Calculated properties

Task: estimate the r2SCAN result for the (11-20) surface of MgTaAs2 [P63/mmc].
Answer: work function 4.57 eV

Task: estimate the r2SCAN result for a Ta2NbW5Os(6 0 1) slab [C2/m].
Answer: work function 4.44 eV

Q: What does r2SCAN give for a PtSn4Te2(0001) slab [P-3m1]?
A: The work function is 4.84 eV.

Task: estimate the r2SCAN result for a VNi12AuZn2(1 1 1) slab [I4/mmm].
Answer: work function 4.91 eV